Computed values

| Compound | Space group | System | Theory | Remark | Result |
|---|---|---|---|---|---|
| bilayer of MoSiGeN4 (N-Ge-N-Mo-N-Si-N from the bottom) on MoSiGeN4 (N-Si-N-Mo-N-Ge-N from the bottom) in AbBcBbA CbBaBbC stacking | - | site order: bottom to top, uppercase = anion | r2SCAN+rVV10 | not checked against measurements | valence band maximum relative to the vacuum above (at Γ) -5.182 eV; share of the valence band maximum on layer 1 from the bottom 50 %; share of the valence band maximum on layer 2 from the bottom 50 %; conduction band minimum relative to the vacuum above (at K) -3.806 eV; share of the conduction band minimum on layer 1 from the bottom 50 %; share of the conduction band minimum on layer 2 from the bottom 50 % |
| wurtzite-structure ZnO containing 25 at.% sodium and 25 at.% indium relative to total cations | - | stress-free, Zn24Na12In12O48 SQS supercell, one configuration, monodomain | DFT (r2SCAN) | the same calculation in r2SCAN+rVV10 missed its lab check; uncertain, as one strain is very soft | piezoelectric constant d31 -60.4 pm/V; piezoelectric constant d15 -27.8 pm/V |
| hydroxylated (010) face of beta-Ga2O3 bearing 5.8 terminal and 5.8 bridging OH groups per square nanometer | - | Ta atom (in C8H24N4Ta; bonded to 4 N, and to O of the surface) of the adsorbed product of the step O-H* + Ta(NMe2)5 → O-Ta(NMe2)4* + HNMe2, surface concentration Γ = 0.73 nm⁻² | HSE06 ΔSCF on r2SCAN+rVV10 geometries | its lab check passed, but had no case like this; its calibration, in a metal, may not carry over; the product may have lower forms; less sure for a transition metal in a compound | core-level Ta 4f7/2 binding energy (from the vacuum level of the adsorbate-free surface, calibrated to one measured line) 29.20 eV |
| α-cristobalite SiO2(101) with a single-silanol density of 4.9 nm⁻² | - | loss peak (mostly the O-H stretch of weakly hydrogen-bonded OH bonded to Si; the higher in wavenumber of 2 such) in the infrared difference spectrum (after less before, reacting groups only, field normal to the surface, 20 cm-1 line width) of the step O-HfCl3* + glycol → O-HfCl2(OCH2CH2OH)* + HCl (earlier: HfCl4 binds at O-H and loses Cl as HCl), 1.6 nm² supercell | r2SCAN+rVV10 | such values missed their lab check in r2SCAN+rVV10; the product may have lower forms | harmonic wavenumber 3779 cm-1 |
| free-standing (101) slab of tetragonal (P42/nmc) HfO2 with 6 cation layers | - | indexed on a 3.6 × 3.6 × 5.2 Å cell, with 2 H2O taken up on each face, doped with 1 Al for Hf and 1 interstitial H per 45 Å² cell, dopants in the second cation layer at the face with the lower vacuum level before doping | LDA on r2SCAN+rVV10 geometries | not checked against measurements; the doped film is only metastable; sensitive to the arrangement of H | change on doping in the vacuum-level step (face with the higher vacuum level before doping minus face with the lower vacuum level before doping) -0.15 eV |
| amorphous indium gallium zinc oxide with an atomic ratio of In:Ga:Zn = 3:2:1 | - | O atom (bonded to 1 In and 2 Ga at 1.84 to 2.07 Å), quenched, defect-free, sample ID 8 | DFT (r2SCAN) | such values missed their lab check; a learned potential made the glass | quadrupole coupling C_Q of ¹⁷O 4.88 MHz; field-gradient asymmetry η 0.33 |
| amorphous Si3N4 with 4.3 NH2 and 4.3 NH per nm² | - | etch step (*N)Si(OH)3 + H2O(g) → *NH + Si(OH)4(g) (H2O breaking the last Si-N back bond; once the site has reacted with 2 H2O), at the Si that starts bonded to O at 1.63, O at 1.64, O at 1.64 and N at 1.71 Å, whose 1.71 Å bond breaks, 1.16 nm² cell | rev-vdW-DF2//r2SCAN+rVV10 | not checked against measurements; its edge-sharing tetrahedra may be unusually reactive; one patch of a glass that a learned potential made; one site of one small amorphous model; the surface is metastable, as it has a lower form | reaction energy (from the separated reactants to the separated products) 0.57 eV; reaction energy (from the separated reactants to the adsorbed products, before desorption) -0.05 eV; desorption energy of the gaseous product 0.63 eV |
| gallium monophosphide | F-43m | interstitial Li at the core of the 30° Shockley partial dislocation with Ga core atoms, Burgers vector 1/6⟨112⟩, line along ⟨110⟩, glide plane (111), core structure: glide set, with its core atoms paired along the line, one defect per 15.4 Å of line | DFT (r2SCAN) | this method missed its lab check in Si; includes the potential of a charged line, which depends on the cell | binding energy to the dislocation (positive if they attract, Fermi level 0.42 eV above the valence band) 0.78 eV; binding energy to the dislocation (positive if they attract, Fermi level 1.47 eV above the valence band) 0.78 eV |
| a-GaZnO (Ga:Zn = 1:2) | - | Ga atom (bonded to 4 O at 1.86 to 1.87 Å), quenched, defect-free, sample ID 3 | HSE06 on r2SCAN geometries | such values missed their lab check; a learned potential made the glass; the sign means little, as η is near 1 | quadrupole coupling C_Q of ⁷¹Ga -11.0 MHz |
| gas-phase dissociative electron attachment e⁻ + WHEt5 → WHEt4⁻ (rearranged) + C2H5 | - | - | B2GP-PLYP-D3(BJ)//ωB97X-D3(BJ) | not checked against measurements; a ground state's spin is unsure | thermochemical threshold energy at 0 K 1.03 eV |
| Al(N(CH3)2)Cl2* on Al/Ru-terminated RuAl(110) | - | - | optB88-vdW//rev-vdW-DF2 | the same calculation in rev-vdW-DF2 missed its lab check on binding energies | harmonic free energy of adsorption at 10 Pa (200 °C) -1.26 eV; harmonic free energy of adsorption at 10 Pa (300 °C) -0.96 eV; harmonic free energy of adsorption at 10 Pa (400 °C) -0.67 eV |
| uncovered monoclinic WO3 (001) | - | etch step Br2(g) → Br (on 1 O) + Br (on 1 W) (Br2 breaking its Br-Br bond), surface unit cell of 1.08 nm² | rev-vdW-DF2//r2SCAN+rVV10 | not checked against measurements | adsorption energy before reaction (negative if bound) -0.47 eV; reaction energy (from the separated reactants to the product) 0.78 eV |
| Si3N4 on the polar faces of Al0.25Ga0.75N | - | Al atom (bonded to 3 N at 1.87 to 1.88 Å and 1 Se at 2.38 Å; bonded to the added Se; 1.0 Å into the Al0.25Ga0.75N from the interface at the metal face (0001) of Al0.25Ga0.75N) at an N dangling bond (backed by two Si and one Al) with Se in place of the N (charge +1; spin moment 1 μB; 1.4 Å into the amorphous Si3N4 from the interface at the metal face (0001) of Al0.25Ga0.75N) in a stack | r2SCAN ΔSCF on HSE06 geometries | atoms' shifts narrowly missed their lab check; one small model of the interface; the mean of any spin-split line; its carriers may lie in a trap of the stack's own; the frozen core made Al's shifts 12% off in test molecules | core-level Al 2p binding-energy shift (relative to the mean line inside the Al0.25Ga0.75N without the defect) 0.37 eV |
| prereaction complex for gas-phase formation of RuH(CH3O)Cl2(CO)2 from RuCl2(CO)2 and CH3OH by oxidative addition (OA) | - | singlet state | PBE0-D3(BJ)//ωB97X-D3(BJ) | not checked against measurements | enthalpy at 298 K relative to the separated reactants -116.7 kJ/mol |
| ring-opening step cyclo[C(CH3)(NCH3)N(CH3)SiH]* -> SiHC(CH3)(NCH3)2* on the Co(0001) surface | - | - | optB88-vdW//rev-vdW-DF2 | not checked against measurements | reaction energy (each species adsorbed separately) 0.88 eV |
| amorphous indium gallium zinc oxide with an atomic ratio of In:Ga:Zn = 2:3:1 | - | O atom (bonded to 1 Ga and 3 Zn at 1.88 to 2.07 Å), quenched, defect-free, sample ID 5 | HSE06 on r2SCAN geometries | such values missed their lab check; a learned potential made the glass | quadrupole coupling C_Q of ¹⁷O -2.15 MHz |
| Si–O bond cleavage in SiF3-OSi(OH)3 (a cluster model of SiO2) by H3PO4 together with H3O⁺ in aqueous solution | - | microsolvated by 3 additional H2O, c(preassociated etchant) = 1 mol/L, associative path | ωB97M-V/SMD//B3LYP-D4 | this method missed its lab check | Gibbs energy of the product complex relative to the separated reactants (25 °C) 32.3 kJ/mol |
| amorphous InGaZnO4 with 6.9 OH per nm² | - | C atom (in C12H33HfN4; bonded to 2 H, N and C; one of 4 alike) of reacted Hf(NEtMe)4 (turned into C12H33HfN4 (with H from the slab, on Ga and O)), coverage 0.43 per nm² | HSE06 ΔSCF on r2SCAN+rVV10 geometries | not checked against measurements; one small patch, and a learned potential made the glass; the surface is metastable, as it has a lower form; other products may be lower | core-level C 1s binding-energy shift (relative to C bonded to 2 H, N and C in gaseous Hf(NEtMe)4) -0.50 eV |
| RuOF4 + SiF2 → RuO(SiF3)F3 (insertion, gas phase) | - | - | ωB97X-D3(BJ) | - | Ru-F distance (reacting bond in the first reactant) 1.83 Å; Ru-F Mayer bond order (reacting bond in the first reactant) 0.83; Hirshfeld charge on the Ru in the first reactant 1.00 e |
| Mo at the Σ3 (112)[1-10] symmetric tilt grain boundary in fcc Ir | - | 1.38 solute atoms per nm² | DFT (r2SCAN) | this method missed its lab check; the solute's site lies off the boundary plane | segregation energy from its most stable site in bulk Ir (negative if bound) (most stable site) 0.10 eV |
| hydroxylated anatase TiO2(001), OH_t density = 4.7 nm⁻² (t = terminal) | - | reaction O-H* + Ti(C5Me5)(OMe)3 → O-Ti(C5Me5)(OMe)2* + MeOH (first ligand exchange), surface cell area 1.28 nm² | r2SCAN+rVV10 | not checked against measurements | adsorption energy before reaction (negative if bound) -1.38 eV; reaction energy (from the separated reactants to the separated products) -0.53 eV; reaction energy (from the separated reactants to the separated products, at the best site found) -1.02 eV; reaction energy (from the separated reactants to the adsorbed products, before desorption) -1.17 eV; desorption energy of the gaseous product 0.64 eV |
| gaseous As(iPr)3 | - | name: triisopropylarsine | binary-encounter-Bethe (BEB) theory on G0W0 levels//ωB97X-D3(BJ) | not checked against measurements | electron energy at the peak of the ionization cross section 68 eV |
| step SiBr2N(CH3)2* → N(CH3)2* + SiBr2* on the tetragonal polymorph of MoSi2, (110) facet, Mo/Si-terminated | - | - | rev-vdW-DF2 | not checked against measurements | reaction energy (each species adsorbed separately) -0.17 eV |
| amorphous indium gallium zinc oxide with an atomic ratio of In:Ga:Zn = 1:3:6 | - | Zn atom (bonded to 4 O; 1.82 Å from the defect) at an O vacancy (charge +2; the missing O was bonded to 1 Ga and 2 Zn; nearest metals Zn at 1.8 Å, Ga at 2.4 Å, Zn at 2.5 Å, Zn at 2.7 Å and Ga at 2.8 Å) | DFT (r2SCAN) | such values missed their lab check; a learned potential made the glass; includes a lasting rearrangement of the glass | quadrupole coupling C_Q of ⁶⁷Zn -8.8 MHz; field-gradient asymmetry η 0.86 |